When the aqueous reaction of OH⁻ and N(CH₃)₄⁺ with Si(NHSiH₃)(NH₂)₂-NH₂ (a model cluster for Si3N4) that breaks the Si–N bond (explicit solvation by 3 extra waters, 1 molar etchant in preassociated form, associative channel) is calculated with ωB97M-V/SMD//B3LYP-D4 (remark: this method missed its lab check), the ΔGRC relative to isolated reactants (T = 25 °C) is 19.6 kJ mol⁻¹, the G(TS1) − G(separated reactants) for Si–O formation at 25 °C is 67.8 kJ mol⁻¹, the G(first intermediate, adduct) − G(separated reactants) at 25 °C is 33.9 kJ mol⁻¹, the relative free energy at 25 °C of the adduct formed as the second intermediate, with the sum of the isolated reactants set to zero is 11.3 kJ mol⁻¹, the Gibbs free energy change for forming the third intermediate (adduct) from the isolated reactants at 25 °C is 16.6 kJ mol⁻¹ and the ΔG(separated reactants → product complex) at 25 °C is -44.2 kJ mol⁻¹.